{"compound": "Ba2PuAmO6", "space_group": "Fm-3m", "method": "r2SCAN", "computed direct band gap [eV]": 0.32, "bandgap calculated with spin–orbit coupling (SOC) [eV]": 0.14}
{"compound": "Cs2NaFeF6", "space_group": "Fm-3m, cubic", "method": "r2SCAN+U", "computed VBM–CBM gap [eV]": 3.98}
{"compound": "Sc3RuGa3Sn2", "space_group": "P-62m", "method": "r2SCAN", "ΔE_f [eV atom⁻¹]": -0.61}
{"compound": "Li3MnAsO6", "space_group": "C2, monoclinic", "method": "r2SCAN+U", "number of 2p electrons per oxygen atom in filled states": 5.0, "DOS-weighted average of E − E_VBM over occupied O 2p states [eV]": -2.27}
{"compound": "MnTiO4", "space_group": "P2/c, monoclinic", "method": "r2SCAN+U", "electron effective mass along an axis tilted 17 degrees from [101] [m_e]": 3.2, "m_e* along b [m_e]": 5.8, "electron effective mass along an axis tilted 11 degrees from [10−1] [m_e]": 6.5}
{"compound": "MnRh4AgGa2", "space_group": "P4/mmm, tetragonal", "method": "r2SCAN", "net magnetic moment μ [μB per atom]": 0.00}
{"compound": "Na2InUBr8", "space_group": "P2/m", "method": "r2SCAN+U", "cell volume per atom [A^3/atom]": 32.7}
{"compound": "CsH2Te", "space_group": "Cmcm", "method": "r2SCAN+rVV10", "nearest-neighbour H–H distance [Å]": 0.75, "nearest-neighbour Te–Te distance [Å]": 3.08, "Cs–H nearest-neighbor distance [Å]": 3.09}